Calculated properties

| formula | space group | system | method | remark | result |
|---|---|---|---|---|---|
| Ir$_{5}$Mo$_{4}$Mg | P4/mmm, No. 123 | - | r2SCAN+rVV10 | - | density of states within about 0.2 eV of the Fermi level 0.491 states/eV per atom |
| Ga$_{2}$Sc$_{2}$La | I4/mmm, No. 139 | substitutional Nb impurity at the Sc site (NbSc), 1/10 substitution | DFT (r2SCAN) | - | density of states within about 0.4 eV of the Fermi level 0.886 states/eV per atom |
| Cr$_{2}$MnAg$_{2}$S$_{6}$ (110) | C2/m, No. 12 | 10.1 Å thick film | PBEsol+DMFT | - | largest lasting moment of a d shell in the paramagnet 3.294 μB; largest instantaneous moment of a d shell 3.502 μB |
| ordered Hg$_{0.5}$Zn$_{0.5}$Se | Cm, No. 8 | - | hybrid DFT (HSE06) | - | shortest distance between two atoms 2.464 Å |
| RhCaP | P2$_{1}$3, No. 198 | - | optB88-vdW | - | density of states within about 0.4 eV of the Fermi level 0.317 states/eV per atom |
| GaAl7P7As | Cm | Ge substituting for Al (site 1 of 7), 1 in 14 | DFT (PBEsol) | - | computed widest gap near the Fermi level 1.002 eV; computed gap between filled and empty levels 0.000 eV |
| SnFeNbLi | F$\bar{4}$3m, No. 216 | substitutional Co impurity at the Fe site (CoFe), 1/8 substitution | DFT (PBEsol) | doubtful: the moment doesn't fit the electron count, so bands are partly filled on this k-mesh | net spin moment of the cell 0.759 μB; largest spin moment on one atom 0.226 μB |
| Sc2RuSn | - | (110) film, about 9 Å thick (on the ordered crystal's own axes), with Ni for the outermost Ru | DFT (PBEsol) | - | work function 3.77 eV |
| BeSr$_{3}$N$_{2}$O (110) | P4/mmm, No. 123 | 5.3 Å thick film | HISS | - | computed band gap 1.98 eV |
| In$_{2}$La$_{4}$O (100) | I4/mmm, No. 139 | 12.2 Å thick film | MVS | - | density of states within about 0.2 eV of the Fermi level 0.778 states/eV per atom |
| AuGaTe2 | I-42d | - | hybrid DFT (HSE06) | doubtful: the gap is so narrow that the bands may be inverted | hole mass (harmonic mean over directions) 0.062 m_e |
| CuGa2Te4 | P-42m | I substituting for Te, 1 in 16 | DFT (PBEsol) | - | density of states within about 0.4 eV of the Fermi level 0.417 states/eV per atom |
| In$_{2}$MnZr$_{6}$ | P$\bar{6}$2m, No. 189 | neutral missing In atom (VIn), 27-atom supercell, referenced to the pure elements | r2SCAN+rVV10 | - | formation energy 3.07 eV |
| Pb$_{3}$S$_{2}$Se (010) | C2/c, No. 15 | 12.7 Å thick film | DFT-LDA | - | electron affinity 3.72 eV |
| Ni$_{5}$Ti$_{3}$ (110) | P4/mmm, No. 123 | 4.3 Å thick film | WC | - | density of states within about 0.2 eV of the Fermi level 0.936 states/eV per atom |
| ordered K$_{0.75}$Na$_{0.25}$H | Pm$\bar{3}$m, No. 221 | - | DFT-LDA | doubtful: the cell and its end members may not have kept one structure | energy of mixing from KH and NaH in the Fm-3m structure 34.21 meV/atom |